Computed values

| Formula | Symmetry | Case | Method | Remark | Result |
|---|---|---|---|---|---|
| ordered Ta0.5Nb0.5Pd2 | Cmmm, No. 65 | (001) plane strained biaxially by -2% | HSE06 | - | mean atomic volume 15.3 Å^3/atom |
| Cu4Zn2SnGeSe8 | C2, No. 5 | pressure: 0.5 GPa | HSE06 | doubtful: the cell may not be fully relaxed | lattice parameter a 8.016 angstrom; b-axis lattice constant 11.24 angstrom; lattice parameter c 8.022 angstrom; ρ 5.550 g/cc; mean nearest-neighbor separation 2.426 angstrom; dilatation ΔV/V -0.951 % |
| aluminum zinc tin nitride (Al2ZnSnN4) | Pm, No. 6 | - | PBEsol | - | S-wave velocity of the polycrystalline material 4.105 km s⁻¹; θ_D from the mean sound velocity 596.5 K |
| PSeO | I4/mmm | - | PBEsol | - | lowest zone-center optical phonon frequency (negative if imaginary) -392.9 1/cm |
| Zr-Fe-Al compound ZrFe4Al8 | I4/mmm, No. 139 | pressure: 5 GPa | HSE06 | - | density of states within about 0.4 eV of the Fermi energy 0.328 states/eV per atom; spin polarization ratio near the Fermi energy -21.47 %; maximum atom-resolved spin moment 2.510 μB |
| Hf2TaS5Te | P3m1, No. 156 | (0001) plane strained biaxially by +1.6% | rMS-RPBEl | - | density of states within about 0.2 eV of the Fermi energy 0.372 states/eV per atom |
| C20H13Br2P | P-1 | - | optB86b-vdW | - | effective mass of electrons 2.41 m_e |
| Cu2SiSeS2 | Cc, No. 9 | - | LDA | - | mean atomic volume 17.9 Å^3/atom |